| crystal | symmetry | functional | largest atom-resolved magnetic moment [μB] | magnetisation μ_0M [T] | absolute value of the spin polarization at E_F [%] | min(E_non-FM) − E_FM [meV per magnetic atom] |
|---|---|---|---|---|---|---|
| orthorhombic ThGdTe6 | Amm2 | r²SCAN+rVV10 | 7.07 | 0.00 | 0.00 | -6 |